Calculations on IrPTe in P2_13, No. 198 with GGA-PBEsol yield a hole conductivity effective mass (directional harmonic mean) of 0.343 mₑ, a G_H of 107.2 GPa, a VRH-averaged elastic modulus E of 267.0 GPa, a C11 of 363.1 GPa and a C12 of 80.31 GPa. With GGA-PBEsol, we obtain for PbAg2Se2 in P-3m1, No. 164 (remark: doubtful: the gap is so narrow that the bands may be inverted) a hole conductivity effective mass (directional harmonic mean) of 0.682 mₑ. With TASK, we obtain for KBrF2 in P63/mmc a hole conductivity effective mass (directional harmonic mean) of 2.700 mₑ. With GGA-PBEsol, we obtain for Al6WO12 in R-3, No. 148 (remark: doubtful) a hole conductivity effective mass (directional harmonic mean) of 0.991 mₑ. With GGA-PBEsol, we obtain for Mg3Ga3Si2TaO14 in P321, No. 150 (remark: doubtful) a hole conductivity effective mass (directional harmonic mean) of 5.789 mₑ. Calculations on Cs2AgBiBr6 (cesium silver bismuth bromide) in Fm-3m, No. 225 (under 1 GPa pressure) with TASK yield a hole conductivity effective mass (directional harmonic mean) of 0.367 mₑ. With mTASK, we obtain for CsGaSe2 in C2/c, No. 15 a hole conductivity effective mass (directional harmonic mean) of 1.803 mₑ. With r²SCAN+D3(BJ)-ATM, we obtain for SrBaO4 in C2/m, No. 12 a hole conductivity effective mass (directional harmonic mean) of 2.955 mₑ. With GGA-PBEsol, we obtain for BaAlInSe2Te2 in Ama2 a hole conductivity effective mass (directional harmonic mean) of 0.704 mₑ, a G_H of 12.69 GPa, a VRH-averaged elastic modulus E of 32.44 GPa, a frequency of the highest optical mode at Γ in the computed cell of 340.4 1/cm, a mixing energy relative to BaAl2Se2Te2 and BaIn2Se2Te2 in the Cccm structure of 4.004 meV per atom and an isotropic Poisson ratio (VRH) of 0.278. Calculations on InBiS3 in Cmc2_1, No. 36 with TASK yield a hole conductivity effective mass (directional harmonic mean) of 0.891 mₑ. With LDA, we obtain for ZnMoN2 in P6_3/mmc, No. 194 (remark: doubtful: the gap is so narrow that the bands may be inverted) a hole conductivity effective mass (directional harmonic mean) of 0.818 mₑ. With r²SCAN, we obtain for MgCd3S3Te in Pmn2_1, No. 31 (remark: doubtful) a hole conductivity effective mass (directional harmonic mean) of 0.528 mₑ.